barium gadolinium oxide (BaGdO2) (R-3m, no. 166) by r²SCAN -> volume 17.3 Å³/atom
Ti-Pd compound Ti2Pd3 (Cmcm, no. 63), (100) surface plane, film thickness 7.0 Å by HSE (remark: doubtful: it includes the strain energy of another functional's geometry) -> surface energy 1.88 J/m2
ordered In0.5Al0.5Sb (R3m, no. 160), cadmium at the aluminum position (Cd_Al), substituted fraction x = 1/7 by r²SCAN -> substitution energy 0.62 eV
RhPoBr, neutral polonium monovacancy (V_Po) in a sheet, 36-atom supercell, elemental reference states by r²SCAN -> formation energy 2.95 eV